First-principles data

Task: estimate the r²SCAN result for marcasite-type P₂Ru [Pnnm, no. 58].
Answer: κ_ph anisotropy (most conductive over least conductive direction) at T = 300 K in r2SCAN 1.0, minimum over directions of the r2SCAN lattice thermal conductivity (LTC) at 300 K 39.51 W/(m·K), ⟨Γ/ω⟩ (phonon BTE, r2SCAN, 300 K) 0.4 %, r2SCAN Boltzmann-transport lattice thermal conductivity κ_l along the best-conducting direction at 300 K 41.26 W/(m·K), mean free path above which phonons carry half of the heat at 300 K (Boltzmann transport, r²SCAN) 81.8 nm and isotopically pure average lattice thermal conductivity at 300 K (r2SCAN, BTE) 43.63 W/(m·K)